Computed values

[DFT (r2SCAN)] low-density non-crystalline InGaZnO₄ (mass density 5.24 g/cm³), In atom (with a share of the trapped electrons; neighbours O at 2.08, 2.15 and 2.33 Å; nearest metal Zn at 2.64 Å; 1.46 Å from the defect) at an O vacancy holding one H (charge -1; as H on metal; the missing O was bonded to 1 In, 1 Ga and 1 Zn; nearest metals In at 1.5 Å, Ga at 1.7 Å, Zn at 1.9 Å, Zn at 3.4 Å and Zn at 3.4 Å) (remark: such values missed their lab check, which had only other elements; a learned potential made the glass; metals trap two of the electrons, and in HSE06 such forms are almost never as stable as charge +1; the sign means little, as η is near 1): quadrupole coupling C_Q of ¹¹⁵In = 371 MHz, field-gradient asymmetry η = 0.99